DFT results

Calculations on C2H4 adsorbed on Ge(100)-(2×1), with one H on each dimer atom (coverage 0.78 per nm², reacted: C2H5 (with H from the surface, on Ge)) with rev-vdW-DF2//r²SCAN+rVV10 (remark: not checked against measurements; other products may be lower) yield an energy of reactive adsorption from the gas phase, negative for exothermic adsorption of -1.40 eV.

With r²SCAN+rVV10, we obtain for BCl3 on hydroxylated α-Al2O3 (0001) with 5.1 on-top OH and 5.1 bridging OH groups per nm² (coverage 0.73 per nm², reacted: split into BCl2 (on O) and Cl (on Al), 1 B-Cl bond opened) (remark: not checked against measurements; other products may be lower) an energy of reactive adsorption from the gas phase, negative for exothermic adsorption of -2.27 eV.

With r²SCAN+rVV10, we obtain for O2/monolayer MoSe2, freestanding (coverage 0.66 per nm², reacted: split into O (on Mo) and SeO (with Se from the surface, unbound), 1 O-O bond opened) (remark: not checked against measurements; other products may be lower) an energy of reactive adsorption from the gas phase, negative for exothermic adsorption of -1.24 eV.

Calculations on SF6 on Si0.5Ge0.5(100) where every dimer has OH on its Si atom and H on its Ge atom, these alternating sides along the row (coverage 0.82 per nm², reacted: split into SF4 (unbound) and 2 × F (on Si), 2 S-F bonds opened) with rev-vdW-DF2//r²SCAN+rVV10 (remark: not checked against measurements; one random arrangement of the alloy; other products may be lower) yield an energy of reactive adsorption from the gas phase, negative for exothermic adsorption of -3.55 eV.